Calculated properties

compound; symmetry; method; ΔE_mix vs. Cmc21 Ag2SnSe2Te and Cmc21 Ag2SnS2Te [meV/atom]
Ag4S3SeSn2Te2; #1; r2SCANh; -0.014
Ag4SSe3Sn2Te2; #1; r2SCANh; -0.060